Simulation summary

Within HSE06, monoclinic ordered Cs1.5Na0.5ThS3 (C2/m) is found to have a calculated band gap of 3.69 eV.
Within HSE06, trigonal cesium sodium plutonium bromide CsNaPuBr6 (P-31c) is found to have a calculated band gap of 2.30 eV.
RbCaMnCl5 (C2/c) was studied in HSE06, where its calculated band gap equals 5.67 eV.
tetragonal YAuIn3 intermetallic (I4mm) was studied in r²SCAN, where its calculated band gap equals 0.00 eV.
Sr2YAsO6 (Fm-3m) was studied in HSE06, where its calculated band gap equals 5.83 eV.
Within HSE06, ZnMnSi4O10 (P4/ncc) is found to have a calculated band gap of 4.26 eV.
Within r²SCAN, orthorhombic KP4N7 (Pmn21) is found to have a calculated band gap of 4.75 eV.
Within r²SCAN, AmIrIn (P-62m) is found to have a calculated band gap of 0.00 eV.
Within HSE06, Rb2SrCl6 (C2/m) is found to have a calculated band gap of 4.20 eV.
RuI2Br (Ama2) was studied in r²SCAN+rVV10, where its calculated band gap equals 0.00 eV.
hexagonal strontium zinc silicide SrZnSi (P63/mmc) was studied in HSE06, where its calculated band gap equals 0.00 eV.
Within HSE06, orthorhombic RhSbSe (Pmn21) is found to have a calculated band gap of 0.12 eV.
trigonal Sr2TeCl2 (P-3m1) was studied in HSE06, where its calculated band gap equals 3.87 eV.
Within HSE06, monoclinic lithium beryllium oxide Li2Be2O3 (C2/c) is found to have a calculated band gap of 8.47 eV.
Within HSE06, monoclinic Tl3ScSb2Se6 (C2/m) is found to have a calculated band gap of 1.00 eV.
Within HSE06, orthorhombic lanthanum iridium oxide LaIrO3 (Pnma) is found to have a calculated band gap of 2.30 eV.
Fe10O11F9 (Pm) was studied in HSE06, where its calculated band gap equals 1.90 eV.
cubic lithium vanadium osmium silicide LiVOsSi (F-43m) was studied in HSE06, where its calculated band gap equals 0.91 eV.
Within HSE06, Fe4NiGa2 (R-3m) is found to have a calculated band gap of 0.00 eV.
Within r²SCAN+rVV10, orthorhombic barium gold scandium telluride BaAuScTe3 (Pnma) is found to have a calculated band gap of 0.49 eV.
Within HSE06, NaPbYF6 (P42nm) is found to have a calculated band gap of 6.59 eV.
Within HSE06, RaCuCmO2(BO3) (P4bm) is found to have a calculated band gap of 2.69 eV.
Within HSE06, monoclinic silver gold fluoride AgAuF4 (C2/c) is found to have a calculated band gap of 3.18 eV.
tetragonal scandium magnesium iridium boride Sc2Mg2Ir4B (I4/mmm) was studied in r²SCAN, where its calculated band gap equals 0.00 eV.